diamond cubic silicon, Al_Si–Au_Si complex, charge 0, spin 1, about C3v symmetry, nucleus: Si with 4 Si at 2.35 to 2.36 Å, 5.94 Å from the atom with the most spin, mean of 6 alike by HSE (remark: the ground state is unsure; the isotropic part lacks core polarization) -> isotropic ²⁹Si hyperfine coupling a -8.30 MHz, axial ²⁹Si hyperfine coupling b (A∥ = a + 2b) -2.23 MHz
fivefold-coordinated site on ScF3(100), ligand transfer F* + AlCl(CH3)2 → Cl* + AlF(CH3)2, which hands Cl to a top Sc atom (originally bonded to 5 F; already with 1 Cl in place of as many F), 1.62 nm² cell by HSE06-D3(BJ)//r2SCAN+rVV10 (remark: not checked against measurements; other bonds change too) -> reaction energy (from the most strongly bound state found to the separated products) 2.57 eV
otherwise H-saturated 4H-SiC(0001), reaction H(g) + SiH2Cl* → SiH2* + HCl(g) (abstraction by a radical) at a surface Si atom, a neighbouring Si bears H, 0.98 nm² cell by r2SCAN+rVV10 -> zero-point correction to the activation barrier (from the adsorbed state) 0.01 eV, zero-point correction to the transition-state energy (relative to the separated reactants) 0.02 eV, zero-point correction to the adsorption energy before reaction 0.01 eV, zero-point correction to the reaction energy (from the separated reactants to the separated products) 0.08 eV
hafnon (hafnium silicate), V_O–H_i complex, charge -3, atom: O with 1 Si at 1.58 Å and 1 Hf at 1.99 Å, 4.3 Å from the defect by r2SCAN ΔSCF (remark: such values missed their lab check) -> core-level O 1s binding-energy shift (relative to the perfect crystal) -1.58 eV, initial-state part of the O 1s shift (relative to the perfect crystal) -1.62 eV, final-state (screening) part of the O 1s shift (relative to the perfect crystal) 0.04 eV
w-ZnO:Ca with Ca at 8.33% of cation sites, (0001) film at 0% biaxial strain, one quasi-random Zn44Ca4O48 cell, lowest unconstrained path found for polarization reversal in 48 formula units by DFT-LDA (remark: not checked against measurements) -> switching barrier 59.5 meV per formula unit
GaAlAs2 (P-4m2) with Mg on 12.5% of the Ga sites (1.4×10²¹ cm⁻³), ordered alloy, periodic array of neutral dopants, at the undoped r2SCAN lattice, no spin-orbit coupling by TASK on r2SCAN geometries (remark: the same calculation in HSE06 missed its lab check) -> optical effective mass along c (undoped host with as many holes in rigid bands) 0.503 m_e, optical effective mass perpendicular to c (undoped host with as many holes in rigid bands) 0.503 m_e
(101)-oriented α-cristobalite SiO2 with a single-silanol surface concentration of 4.9 × 10¹⁴ cm⁻², C atom (in C12H31GaN3; bonded to 2 H, N and C; C-N 1.49 Å, C-C 1.51 Å; one of 2 alike) of reacted Ga(NEt2)3 (turned into C12H31GaN3 (with H from the slab, on O)), coverage 0.61 per nm² by r2SCAN ΔSCF on r2SCAN+rVV10 geometries (remark: its lab check passed, but had no case like this; other products may be lower) -> core-level C 1s binding energy (from the vacuum level of the adsorbate-free surface, calibrated to one measured line) 291.77 eV
reaction of Ti(NH2)3F with NH3 to form Ti(NH2)4 and HF in the gas phase by PBE0-D3(BJ)//ωB97X-D3(BJ) (remark: the same calculation in ωB97M-V missed its lab check on transition metals' reaction enthalpies) -> reaction enthalpy at 298 K 116.3 kJ/mol
an α-In2Se3-type monolayer of AlInSSe2 (Se-Al-S-In-Se from the bottom), the polar form is the one with its fourfold metal below, in a form that is polar, but stacked as AbBaC, on its own relaxed lattice by DFT-LDA (remark: not checked against measurements) -> energy relative to the polar form 3.35 meV per 5-atom cell
MoS2 monolayer in which one upper S atom in 16 is vacant, etch step CH3Cl(g) → CH3 (near the surface, with no covalent bond to it) + Cl (on 3 Mo) (CH3Cl breaking its C-Cl bond), 1.40 nm² cell by transition-state theory on RPBE//r2SCAN+rVV10 (remark: not checked against measurements) -> log10 of the rate of crossing the barrier in s⁻¹ (from the gas at 1 Torr, per free site, 25 °C) -23.1, log10 of the rate of crossing the barrier in s⁻¹ (from the gas at 1 Torr, per free site, 250 °C) -12.1, log10 of the rate of crossing the barrier in s⁻¹ (from the gas at 1 Torr, per free site, 600 °C) -6.0
single Cl atom inserted into amorphous TiSi, in one cell, at the highest saddle of the easiest endless path, with nearby atoms Ti 2.18, Ti 2.24, Ti 2.35 Å away by r²SCAN (remark: a learned potential made the glass) -> Bader charge of Cl -0.89 e, rough partial volume of Cl 29.2 Å³, largest displacement of a host atom (one of Si) 1.47 Å
unfunctionalized GaN(10-10), ordered monolayer of the amine C8H19N (R-NH2 → RNH2*, R = octyl) by rev-vdW-DF2 (remark: this kind of calculation missed its lab check; at one density or more, protons moved, so the layer isn't quite the equation's product) -> packing density with the lowest energy per molecule (out of 2.43, 3.04 and 4.06) 3.04 molecules/nm²
pentatitanium trisilicide [P63/mcm, No. 193], bromine trapped by the titanium vacancy, the lowest of the inequivalent Ti sites, Br next to 5 Ti and 3 Si, including the vacancy's formation, Br taken from HBr with release of H2, removed Ti referred to the pure element by RPBE on rescaled r2SCAN geometries (remark: not checked against measurements) -> solution energy (without zero-point energy) 3.06 eV, solution energy (with zero-point energy from r2SCAN) 3.07 eV
the reaction Zr(CH3NCH2)(N(CH3)2)3* → Zr(N(CH3)2)3* + CH3NCH2* on Al-terminated D023-ZrAl3(110) by RPBE//rev-vdW-DF2 (remark: this method puts whole depositions too far uphill) -> reaction energy (each species adsorbed separately) 0.04 eV
short-circuited Ru(0001)/Pca2_1-ZrO2(111)/Ru(0001) heterostructure, 6 cation planes thick, hcp Ru strained to fit the film, abrupt single-domain model, polarization counted from cubic fluorite, with 1/2 O added and 1/2 H added for each outermost cation at its top interface by r2SCAN+rVV10 (remark: not checked against measurements) -> difference between the polarities in the two interfaces' mean electron barrier (polarized up minus down) 0.07 eV, energy difference between the polarities (polarized up minus down) -0.49 J/m², voltage on the top electrode that makes both polarities equally stable (to first order) 0.67 V
the reaction CH2CHCH* + O* → CHCHCH* + OH* on Pt(111) by rev-vdW-DF2 -> C-H distance in the transition state (breaking bond) 1.26 Å, H-O distance in the transition state (forming bond) 1.37 Å, magnitude of the transition state's imaginary frequency (rigid slab) 946 cm-1, net Bader charge on the adsorbate in the transition state -0.59 e, zero-point correction to the forward barrier -0.13 eV
O vacancy near the interface of amorphous HfO2 on monolayer WS2, 1.6 Å into the amorphous HfO2 from interface 2, total charge +1, reaction: H in the O vacancy → the vacancy + H on a nearby anion by HISS + transition-state theory with a kT/h prefactor (remark: one path at one site in one model; may include a change elsewhere in the stack; not checked against measurements) -> log10 of the zero-point-corrected forward rate per second (at 125 °C) -24.7, log10 of the zero-point-corrected forward rate per second (at 400 °C) -9.1
the gas-phase ion-pair formation e⁻ + PtF(acac) → Pt(acac)⁺ + F⁻ + e⁻, acac: acetylacetonato by B2GP-PLYP-D3(BJ)//ωB97X-D3(BJ) (remark: not checked against measurements) -> thermochemical threshold energy at 0 K 8.03 eV
rhodium aluminide [Pm-3m, No. 221], Ca diffusing by the vacancy mechanism, on Rh's site, paired with a vacancy of Rh by RPBE on r2SCAN geometries (remark: the same calculation in r2SCAN missed its lab check; may not be converged with the cell's size; an upper bound) -> activation energy of diffusion at a fixed vacancy concentration 2.97 eV
rhodium [Fm-3m, No. 225], cobalt as a solute on the (111) face, unreconstructed, with the B step (close-packed, with a triangular microfacet), on the vicinal (332) surface with terraces 12.3 Å wide, one Co per 8.0 Å of step, with Co attached to the step as an adatom by GGA-PBEsol -> height above the unrelaxed step edge -0.27 Å, offset from the unrelaxed step edge towards the lower terrace 2.12 Å, shortest Co-Rh distance 2.40 Å
SnF4(001), reaction Sn(acnac)* + 3 F* → Sn vacancy + SnF3(acnac)(g) (acnac = 4-iminopent-2-en-2-olate) at a top Sn atom (originally bonded to 6 F), 1.65 nm² cell by RPBE//r2SCAN+rVV10 (remark: not checked against measurements) -> desorption energy of the etch product 1.20 eV
Sn on Si's site near the interface of pseudomorphic Si0.75Ge0.25 on Si(001), 2.0 Å into the Si from interface 1, at a site bonded to 4 Si by TASK (remark: one site in one model; shallow levels aren't counted) -> stable charge across the gap of Si0.75Ge0.25 0.00 e
polar orthorhombic (Pca21) Hf0.5Zr0.5O2 with Sr on 6.25% of the cation sites and Ta on 12.5% of the cation sites, stress-free, one quasi-random Hf13Zr13Ta4Sr2O64 cell, single domain, axis 1 the long one and 3 along the polarization as counted from fluorite by GGA-PBEsol (remark: not checked against measurements) -> piezoelectric constant d33 -0.7 pm/V, piezoelectric constant d31 -4.0 pm/V, piezoelectric constant d32 -3.4 pm/V, piezoelectric constant d15 -2.0 pm/V, piezoelectric constant d24 13.0 pm/V, piezoelectric constant d33,f of a clamped film (along c) -3.02 pm/V
gaseous YCp2H, name: bis(cyclopentadienyl)hydridoyttrium by ωB97X-D3(BJ) -> zero-point energy 4.724 eV